Within r²SCAN+rVV10, the neutral V_{Mg} defect in MgCd2ZnTe4 (magnesium cadmium zinc telluride) (Pmm2) (32-atom host supercell, chemical potentials taken from the elemental phases) is found to have an E_f of 3.9 eV.
A neutral Zr vacancy in LiZrNiIn (F-43m) (32-atom cell, from the pure elements) was studied in r2SCAN, where its E_f equals 2.0 eV.
Within PET-OMat-S (machine-learned potential), a neutral Zn vacancy in Sr2RhZn (R3m) (28-atom cell, from the pure elements) is found to have an E_f of 1.4 eV.
Within r2SCAN, the neutral Ag_{Rh} defect (site 2 of 3) in Sr-Rh-Ag-Sn compound Sr2Rh4AgSn3 (P-4m2) (30-atom host supercell, chemical potentials taken from the elemental phases) is found to have an E_f of 1.2 eV.
The neutral Rh_{Zn} defect in La-Rh-Zn compound La6RhZn2 (P-62m) (27-atom host supercell, chemical potentials taken from the elemental phases) was studied in r2SCAN, where its E_f equals -0.9 eV.
Within r2SCAN, the neutral S_{P} defect in Y6SnP2S3 (P-1) (36-atom host supercell, chemical potentials taken from the elemental phases) is found to have an E_f of -0.7 eV.
A neutral In vacancy (site 3 of 5) in Ba2In7Al (P-4m2) (30-atom cell, from the pure elements) was studied in SOGGA11 (remark: doubtful: it includes the strain energy of another functional's geometry), where its E_f equals 0.4 eV.
Within rVV10, a neutral Ca vacancy (8-fold site) in Ca3Cu2O4Br2 (I4/mmm) (33-atom cell, from the pure elements) is found to have an E_f of 6.7 eV.
The neutral Li_{i} defect in Sn4GeTe5 (C2/m) (30-atom host supercell, chemical potentials taken from the elemental phases) was studied in MACE-MPA-0 (machine-learned potential), where its E_f equals -0.7 eV.
Within LDA, the neutral V_{O} defect in CaH2O2 (P-3m1) (45-atom host supercell, chemical potentials taken from the elemental phases) (remark: doubtful: it includes the strain energy of another functional's geometry) is found to have an E_f of 4.6 eV.
Within r²SCAN-L, the neutral V_{Pd} defect (11-fold site) in YPd5Si (yttrium palladium silicide) (P4/mmm) (28-atom host supercell, chemical potentials taken from the elemental phases) (remark: doubtful: it includes the strain energy of another functional's geometry) is found to have an E_f of 1.7 eV.
Within HSE06, the neutral V_{Au} defect (next to 8 Ag and 4 Sn) in Au-Ag-Sn compound Au3Ag4Sn2 (C2/m) (36-atom host supercell, chemical potentials taken from the elemental phases) (remark: doubtful: it includes the strain energy of another functional's geometry) is found to have an E_f of 0.6 eV.
Within HSE06, the neutral V_{Ge} defect (next to 5 Ge, 2 Mo and 3 Ti) in TiMo2Ge6 (titanium molybdenum germanide) (C222) (36-atom host supercell, chemical potentials taken from the elemental phases) (remark: doubtful: it includes the strain energy of another functional's geometry) is found to have an E_f of 1.2 eV.
Within PBEsol, the neutral V_{In} defect (site 3 of 3) in Mg-Sc-In compound MgSc4In3 (Pmma) (32-atom host supercell, chemical potentials taken from the elemental phases) is found to have an E_f of 2.1 eV.
Within LDA, the neutral V_{Zn} defect (site 2 of 2) in MgZn3Si2O8 (C2) (28-atom host supercell, chemical potentials taken from the elemental phases) (remark: doubtful: it includes the strain energy of another functional's geometry) is found to have an E_f of 7.1 eV.
The neutral Li_{i} defect in CdZn7S6Se2 (P3m1) (48-atom host supercell, chemical potentials taken from the elemental phases) was studied in HSE06 (remark: doubtful: it includes the strain energy of another functional's geometry), where its E_f equals 1.2 eV.